Relaxed structures from a DFT study of an As vacancy near the interface of HfO2 on GaAs(110)

They can include metastable forms and reference structures, such as a clean host or a free molecule. Learned potentials proposed many of the starting structures, and made any amorphous part.

A periodic cell (As95Ga96H8Hf78O156, charge -3), relaxed in HSE06:
433
Lattice="11.3358 12.0234 0 -11.3358 12.0234 0 -0.0142 0.5917 27.5038" pbc="T T T"
As -4.297 12.144 0.031
As 7.041 12.143 0.005
Ga -3.125 14.296 0.135
Ga 8.209 14.3 0.121
As -10.098 12.129 0.304
As 1.227 12.128 0.314
As -4.451 16.395 0.288
As 6.885 16.398 0.285
As 1.308 4.043 0.432
Ga -8.509 14.072 0.446
Ga 2.812 14.071 0.447
As 1.3 16.066 0.437
Ga -2.648 10.38 0.498
Ga 8.686 10.374 0.484
Ga -2.851 6.174 0.632
Ga -8.674 10.16 0.58
Ga 2.645 10.156 0.582
Ga -2.847 18.185 0.635
As 1.271 8.081 0.722
As -4.019 8.327 0.658
As 7.321 8.319 0.659
As 1.28 20.108 0.717
Ga 2.614 6.029 0.803
Ga 2.614 18.051 0.804
As -1.534 2.18 2.199
Ga 5.832 12.213 2.211
As -1.55 14.196 2.233
Ga -5.477 12.216 2.265
Ga 0.011 0.228 2.415
As 4.29 10.247 2.386
As -7.039 10.253 2.389
Ga -0.005 12.25 2.424
As -7.054 14.141 2.429
As 4.277 14.143 2.429
Ga -5.689 16.193 2.432
Ga 5.642 16.201 2.424
Ga -0.05 4.102 2.466
As 4.303 6.209 2.512
Ga 5.683 8.241 2.522
Ga -5.649 8.251 2.531
Ga -0.047 16.101 2.483
As 4.303 18.237 2.513
As -1.411 6.15 2.568
As -1.41 10.257 2.59
As -1.407 18.155 2.569
As -1.388 22.271 2.558
Ga -0.105 8.212 2.72
Ga -0.103 20.212 2.708
Ga 8.506 14.187 4.322
As 1.435 4.167 4.409
Ga -8.487 10.232 4.429
Ga 2.839 10.248 4.424
As -9.918 12.241 4.434
As 7.068 12.197 4.358
Ga -2.85 14.156 4.372
As -4.279 16.164 4.441
As 1.448 16.181 4.428
As 7.062 16.177 4.43
Ga -2.886 6.171 4.528
Ga 2.841 6.192 4.511
As -4.254 8.21 4.526
As 7.091 8.196 4.511
Ga 8.489 10.22 4.523
As -4.332 12.201 4.462
As 1.394 12.239 4.456
Ga -8.439 14.202 4.465
Ga 2.89 14.18 4.465
Ga -2.883 18.166 4.527
Ga 2.845 18.211 4.513
As 1.446 8.214 4.573
Ga -2.873 10.251 4.57
As 1.443 20.227 4.555
As -1.413 2.182 6.349
Ga 0.016 4.187 6.419
As 4.237 10.21 6.442
Ga 5.675 12.197 6.386
As -1.458 14.216 6.417
Ga 0 16.18 6.425
Ga 0.031 0.192 6.487
As -1.42 6.185 6.483
As 4.271 6.174 6.503
Ga -5.678 8.234 6.529
Ga 5.653 8.2 6.498
As -7.146 10.199 6.454
Ga -0.044 12.21 6.491
As -7.127 14.206 6.49
As 4.257 14.191 6.488
Ga -5.665 16.165 6.49
Ga 5.663 16.197 6.465
As -1.417 18.201 6.481
As 4.27 18.217 6.508
Ga 0.004 20.205 6.548
As -1.393 22.227 6.498
Ga -0.026 8.22 6.555
As -1.46 10.203 6.576
Ga -5.717 12.197 6.589
As 1.445 4.185 8.398
As 7.109 12.185 8.374
Ga 8.51 14.201 8.371
As 1.447 16.212 8.405
Ga -2.858 6.175 8.484
Ga 2.854 6.185 8.521
As -4.265 8.157 8.529
As 1.436 8.179 8.521
As 7.086 8.227 8.488
Ga 2.811 10.212 8.464
Ga 8.542 10.194 8.517
As -9.904 12.205 8.499
Ga -4.162 12.188 8.466
As 1.386 12.201 8.505
Ga -2.88 14.225 8.498
Ga 2.82 14.182 8.491
As 7.077 16.181 8.466
As -4.263 16.253 8.495
Ga -2.853 18.225 8.481
Ga 2.854 18.213 8.531
As 1.429 20.202 8.526
Ga -8.471 10.184 8.552
Ga -8.452 14.211 8.575
Ga -2.865 10.174 8.676
As -1.354 2.201 10.343
Ga 5.663 12.186 10.349
Ga 0.061 4.212 10.386
As -6.997 10.419 10.448
As -6.904 13.957 10.418
As -1.336 14.268 10.416
Ga -5.796 16.116 10.449
Ga 0.076 16.228 10.415
As -1.414 6.173 10.469
As 4.263 6.199 10.542
Ga 5.636 8.224 10.473
Ga -5.779 8.316 10.483
As 4.193 10.214 10.482
Ga -11.288 12.205 10.544
As 4.231 14.174 10.498
Ga 5.609 16.205 10.456
As -1.413 18.194 10.469
Ga 0.051 20.149 10.548
As -1.332 22.184 10.519
Ga 0.073 8.125 10.566
As -1.303 10.113 10.588
Ga -0.018 12.206 10.556
As 4.257 18.238 10.554
As -4.162 12.143 11.876
As 7.285 12.178 12.203
As 1.551 4.132 12.33
Ga -2.906 14.173 12.283
Ga 8.493 14.304 12.251
Ga -2.973 6.246 12.364
Ga -8.514 10.187 12.36
Ga -8.319 14.122 12.425
As -4.311 16.174 12.424
As 1.538 16.198 12.375
As 7.029 16.223 12.445
Ga -2.971 18.193 12.365
As 7.027 8.213 12.472
As -4.313 8.263 12.459
Ga 8.573 10.106 12.499
Ga -2.815 10.228 12.52
Ga 2.732 10.2 12.508
As 1.479 8.088 12.598
As -9.912 12.216 12.613
As 1.363 12.22 12.646
Ga 2.898 14.143 12.596
As 1.468 20.146 12.58
Ga 2.977 6.116 12.663
Ga 2.97 18.17 12.68
Ga -5.584 12.066 13.793
Ga 5.683 12.091 13.927
Ga 0.011 4.482 14.135
As -1.305 2.321 14.197
As -1.334 14.341 14.234
Ga -0.02 16.492 14.18
As -1.652 6.228 14.402
Ga -0.154 8.193 14.417
As -7.179 10.246 14.367
As 4.164 10.227 14.42
As -1.666 18.257 14.414
Ga -0.149 20.212 14.408
Ga 5.645 8.229 14.522
Ga -5.673 8.281 14.513
As -6.956 14.038 14.492
Ga -5.628 16.144 14.502
Ga 5.695 16.186 14.528
Ga -0.198 12.22 14.626
Ga 11.182 12.222 14.57
As 4.357 14.075 14.568
As -1.524 10.187 14.706
As -1.518 22.224 14.679
As 4.311 6.154 14.777
As 4.318 18.217 14.786
H 8.999 14.368 15.31
H -2.331 14.363 15.377
O 1.136 5.024 15.46
O -4.809 11.701 15.532
O 1.139 17.058 15.469
O 6.485 11.69 15.604
H 6.592 8.47 15.749
H -4.755 8.49 15.77
O -4.309 16.145 15.975
O 7.028 16.148 15.967
O 0.415 8.007 16.326
O 0.407 20.043 16.322
O 0.093 0.74 16.501
Hf -6.959 11.973 16.517
O 0.101 12.754 16.526
Hf 4.374 11.953 16.608
Hf -2.995 5.61 16.722
Hf -3.007 17.623 16.727
Hf 1.577 6.259 16.813
Hf 1.575 18.293 16.821
O -2.663 7.897 17.21
O -2.673 19.934 17.217
O -2.26 3.819 17.303
Hf -1.092 9.082 17.307
Hf -4.12 11.592 17.331
O -2.272 15.838 17.326
Hf -1.095 21.101 17.313
O -4.785 6.299 17.438
O -8.603 10.787 17.447
Hf 7.229 11.614 17.386
O -8.24 13.242 17.438
O -5.456 13.217 17.422
O -4.792 18.328 17.441
O 2.745 10.776 17.481
O 3.092 13.236 17.479
O 5.869 13.227 17.473
Hf -0.934 2.328 17.611
O 3.247 7.503 17.636
Hf -0.937 14.347 17.614
Hf -4.402 14.885 17.621
Hf 6.93 14.899 17.624
O 3.246 19.541 17.629
O 2.906 4.925 17.708
O -5.967 10.53 17.704
O -2.783 13.322 17.724
O 8.543 13.336 17.706
O 2.901 16.963 17.719
O 5.377 10.529 17.777
O -2.373 10.65 17.82
O 8.973 10.662 17.817
O -6.23 15.807 17.87
O 5.101 15.815 17.863
Hf 4.643 5.952 17.991
Hf -10.019 12.224 18.034
Hf 4.644 17.99 17.984
O 0.275 5.567 18.08
Hf 1.309 12.211 18.064
O 0.268 17.595 18.08
O 1.09 2.484 18.196
O 1.088 14.507 18.211
Hf -7.623 9.343 18.433
Hf -8.117 15.057 18.377
Hf 3.213 15.069 18.387
Hf 3.709 9.314 18.47
O -2.6 5.957 18.732
O 0.071 10.442 18.657
O -2.604 17.986 18.735
O 0.057 22.473 18.668
Hf -3.896 7.573 18.91
Hf -3.902 19.597 18.916
O -0.506 0.964 19.119
O -0.703 7.963 19.062
O -0.511 12.985 19.132
O -0.701 19.987 19.058
O -6.046 7.76 19.217
O 5.283 7.764 19.228
O -4.1 11.796 19.468
O 7.264 11.799 19.494
Hf -0.779 5.957 19.644
Hf -2.03 11.741 19.564
Hf 9.34 11.726 19.578
Hf -0.783 17.977 19.647
O -0.908 3.485 19.679
O -4.177 15.253 19.666
O 7.162 15.258 19.664
O -0.908 15.516 19.691
O 2.157 21.136 19.849
O 2.154 9.099 19.861
O -3.669 9.273 19.886
O 7.671 9.275 19.884
O -9.389 12.723 19.97
O 1.939 12.716 19.994
O -6.986 14.178 20.045
O -6.424 17.266 19.987
O 4.911 17.265 19.984
O 2.261 3.761 20.051
O 4.345 14.183 20.053
O 2.258 15.788 20.057
O -7.11 10.376 20.184
O 4.212 10.369 20.214
Hf 0.724 2.429 20.419
Hf 0.156 9.193 20.359
Hf 0.719 14.454 20.427
Hf 0.164 21.212 20.36
Hf -5.05 10.497 20.642
Hf 6.283 10.491 20.644
O -4.081 6.82 20.815
O -4.085 18.848 20.823
Hf -2.549 3.409 20.922
Hf -2.555 15.435 20.925
O -2.409 13.296 20.97
O 8.946 13.293 20.966
Hf -5.805 15.495 20.967
Hf 5.531 15.498 20.969
O 0.67 6.381 21.06
O -1.23 10.627 21.059
O 0.669 18.405 21.06
O -1.216 22.647 21.076
O -1.932 5.302 21.23
Hf 5.262 6.821 21.241
Hf -7.84 12.631 21.235
Hf 3.495 12.63 21.246
O -1.936 17.329 21.234
Hf 5.265 18.85 21.227
O 3.292 19.101 21.443
O 3.29 7.078 21.451
Hf 2.271 5.169 21.565
O -5.917 12.112 21.618
O 5.423 12.111 21.616
Hf 2.273 17.195 21.567
O -1.279 8.065 21.676
Hf -8.215 9.175 21.716
Hf 3.118 9.174 21.736
O -1.278 20.088 21.678
O -6.058 8.843 21.873
O 5.282 8.839 21.882
O 0.167 1.295 22.073
O 0.905 3.699 22.112
O 0.16 13.323 22.08
O 0.908 15.724 22.119
O -4.118 16.362 22.12
O 7.221 16.359 22.118
O 1.136 8.932 22.221
O 1.144 20.949 22.216
O -3.804 10.868 22.339
O 7.527 10.857 22.343
O -7.23 16.299 22.253
O 4.105 16.296 22.254
O -8.281 11.067 22.543
Hf -3.168 6.267 22.575
O 3.056 11.07 22.56
O -8.443 13.893 22.59
O 2.892 13.892 22.6
Hf -3.168 18.29 22.581
Hf -2.141 9.59 22.727
O -5.408 14.345 22.714
O 5.929 14.344 22.714
Hf -2.14 21.61 22.734
O -2.017 2.995 22.849
Hf -1.669 12.929 22.855
Hf 9.673 12.929 22.856
O -2.02 15.02 22.852
Hf 0.196 7.258 23.055
Hf 0.197 19.28 23.056
O -5.464 6.518 23.161
O -5.464 18.541 23.171
O -3.598 8.281 23.321
O -3.595 20.301 23.333
O 1.781 5.905 23.383
Hf -5.078 12.28 23.405
Hf 6.258 12.276 23.405
O 1.783 17.93 23.385
O -1.355 6.072 23.619
O -1.354 18.095 23.623
Hf 0.957 2.413 23.733
Hf 0.952 14.439 23.74
O -1.306 11.153 23.787
O -1.308 23.177 23.791
Hf -5.539 8.65 23.902
Hf 5.8 8.651 23.909
O -7.813 8.861 23.949
O 3.522 8.856 23.954
O -3.423 13.167 24.042
O 7.914 13.166 24.036
Hf -7.112 15.062 23.966
Hf 4.223 15.063 23.967
Hf -3.733 15.209 24.015
Hf 7.6 15.209 24.007
O -1.089 8.613 24.174
O -1.082 20.636 24.175
O -5.794 10.606 24.297
O 5.54 10.606 24.304
O -3.528 5.327 24.474
Hf -7.92 11.364 24.542
O -6.75 12.971 24.481
O 4.59 12.974 24.487
O -3.528 17.35 24.48
O -0.613 1.45 24.601
Hf 3.415 11.374 24.554
O -0.619 13.473 24.604
O -9.616 12.427 24.657
O 1.717 12.432 24.67
O 2.42 3.224 24.828
O 4.005 5.041 24.798
O 2.421 15.247 24.835
O 4.005 17.065 24.795
O 0.179 4.239 24.89
O 0.179 16.261 24.893
O -5.415 15.562 25.011
O 5.922 15.563 25.01
O 0.871 7.288 25.163
Hf -5.52 17.706 25.197
Hf 5.816 17.707 25.19
O 0.874 19.309 25.164
Hf 2.025 5.255 25.288
O 0.943 9.878 25.336
Hf 2.026 17.279 25.29
O 0.948 21.9 25.333
Hf -1.523 5.099 25.376
Hf -0.038 11.676 25.401
Hf -1.523 17.122 25.381
Hf -0.032 23.698 25.398
O -5.647 7.622 25.548
O 5.69 7.621 25.555
Hf 2.531 8.546 25.679
Hf 2.536 20.568 25.677
O -2.524 3.386 25.785
O -2.523 15.41 25.79
Hf -0.62 8.583 26.081
Hf -0.614 20.603 26.083
O -7.93 10.32 26.307
O 3.402 10.322 26.314
O 3.096 6.777 26.42
O 3.097 18.797 26.421
O -1.613 6.794 26.563
O -1.338 10.438 26.597
O -1.611 18.818 26.566
O -1.337 22.458 26.592
H -7.473 14.646 26.782
H 3.861 14.638 26.796
H -4.933 8.883 26.966
H 6.408 8.864 26.966
